Calculated properties

- CsPuSnCl<sub>6</sub> (P312): r2SCAN+U average Bader charge of Cs 0.91 e, average Bader charge of Pu 2.06 e, average Bader charge of Sn 1.36 e, average Bader charge of Cl -0.72 e
- La<sub>2</sub>InBi<sub>4</sub> (P-4m2): r2SCAN+rVV10 mean ε2 over 800–2500 nm (interband only, no Drude term) 17
- C<sub>16</sub>H<sub>12</sub>Mn<sub>3</sub>N<sub>2</sub>O<sub>16</sub> (P-1): r2SCAN+rVV10 antiferromagnetic-to-paramagnetic transition temperature 13 K, magnetic transition temperature (MFA) 23 K, Curie–Weiss θ -26 K, magnon bandwidth 2.8 meV, maximum magnon velocity 1.4 km s⁻¹, lowest magnon propagation speed 0.46 km s⁻¹
- BaCaAs<sub>2</sub>O<sub>7</sub> (P-1): r2SCAN meta-GGA shear elastic modulus 20.6 GPa, Young's modulus E 55.6 GPa, lateral contraction ratio ν 0.35, theoretical density 4.41 g/cm3, incompressibility K 59.2 GPa, A<sub>U</sub> 4.6
- ScAl<sub>2</sub>Si (I4/mmm): r2SCAN meta-GGA average atomic basin volume of scandium from Bader analysis 10.9 Å³, average atomic basin volume of aluminum from Bader analysis 16.5 Å³, average atomic basin volume of silicon from Bader analysis 22.8 Å³
- HoCo3Cu2 (P6/mmm): r2SCAN meta-GGA average Bader charge of Ho 1.61 e, average Bader charge of Co -0.26 e, average Bader charge of Cu -0.42 e
- BaPb4Zr2Ti3O15 (Pm): r2SCAN meta-GGA average volume per atom 13.7 A^3/atom
- CaNi<sub>2</sub>Si (P6<sub>3</sub>/mmc): r2SCAN meta-GGA absorption cross section per unit volume of a small sphere in water from 400 to 700 nm 27 μm²/μm³, absorption cross section per unit volume of a small sphere in water from 700 to 1350 nm 5.5 μm²/μm³
- CaAg<sub>11</sub>Zn (C2/m): r2SCAN meta-GGA hyperbolic bandwidth 0.00 eV, mean ε2 over 800–2500 nm (interband only, no Drude term) 38
- CdAl2Se4 (Fd-3m): r2SCAN shifted to the HSE06 gap direct-transition absorption coefficient α(589 nm) 0.00 per μm, theoretical maximum power conversion efficiency of a 0.5 μm thick solar cell from direct absorption 12.4 %
- RuIr<sub>3</sub> (I4/mmm): r2SCAN meta-GGA real dielectric function ε<sub>1</sub>(633 nm) -24, absorptive part ε<sub>2</sub> of the complex permittivity for 633 nm light 41
- FeZrF6 (P-1): r2SCAN+U bulk modulus B<sub>0</sub> 8 GPa
- Y<sub>4</sub>Ru<sub>3</sub>Pd (P4/mmm): r2SCAN meta-GGA second-order elastic constant C<sub>11</sub> 202 GPa, second-order elastic constant C<sub>12</sub> 69.0 GPa, second-order elastic constant C<sub>13</sub> 70.1 GPa, second-order elastic constant C<sub>33</sub> 192 GPa, second-order elastic constant C<sub>44</sub> 37.2 GPa, second-order elastic constant C<sub>66</sub> 39.2 GPa
- ordered HfSb<sub>0.5</sub>As<sub>0.5</sub> (P6<sub>3</sub>/mmc): r2SCAN meta-GGA second-order elastic constant C<sub>11</sub> 173 GPa, second-order elastic constant C<sub>12</sub> 84.5 GPa, second-order elastic constant C<sub>13</sub> 96.5 GPa, second-order elastic constant C<sub>33</sub> 195 GPa, second-order elastic constant C<sub>44</sub> 113 GPa
- Tl<sub>2</sub>CuMnS<sub>4</sub> (Fddd): r2SCAN meta-GGA magnitude of m<sub>s</sub>(Mn) with SOC 1.97 μ_B
- Rb<sub>2</sub>KUBr<sub>6</sub> (C2/m): r2SCAN+U shifted to the HSE06 gap optical absorption edge at 1 μm⁻¹ (direct transitions only) 3.18 eV, calculated absorption onset relative to the band gap 0.31 eV, optical absorption edge at 10 μm⁻¹ (direct transitions only) 3.36 eV, direct-transition absorption coefficient α(589 nm) 0.00 per μm, theoretical maximum power conversion efficiency of a 0.5 μm thick solar cell from direct absorption 2.6 %